{"compound": "NH2/H-terminated Si(100)-(2×1) (one of each per dimer, all NH2 on the same side of the dimer row)", "system": "band of the bend of NH bonded to Mo and Si (the higher in wavenumber of 2 such; one mode per cell) at the reacting site after the step N-H* + MoO2Cl2 → N-MoO2Cl* + HCl, cell covering 1.2 square nanometres", "method": "GGA-PBEsol", "remark": "not checked against measurements; the product may have lower forms; rough, from few k-points", "IR intensity per cell summed over both in-plane directions [km/mol]": 170}
{"compound": "dried amorphous SiO2 surface exposing strained silicon atoms and bearing 1.4 free OH groups per square nanometer", "system": "band of the umbrella of CH3 bonded to Si (3 modes per cell) at the reacting site after the step O-H* + SiMe3(NMe2) → O-SiMe3* + HNMe2, cell covering 1.5 square nanometres", "method": "rev-vdW-DF2", "remark": "not checked against measurements; one small patch, and a learned potential made the glass; the product may have lower forms", "infrared intensity I_⊥ (per cell, field perpendicular to the surface plane) [km/mol]": 27}